Within hybrid DFT (HSE06), an Al dopant on an In site (AlIn) in bixbyite In2O3 (Ia-3) (charge +1, spin 1/2, on the In site with 6 O at a mean 2.19 Å, about C2 symmetry, nucleus: In with 6 O at 2.13 to 2.25 Å, 4.21 Å from the atom with the most spin, mean of 2 alike) (remark: the isotropic part lacks core polarization) is found to have a principal ¹¹⁵In hyperfine value (smallest in size) of -7.94 MHz, a principal ¹¹⁵In hyperfine value (middle in size) of -8.67 MHz and a principal ¹¹⁵In hyperfine value (largest in size) of -8.78 MHz.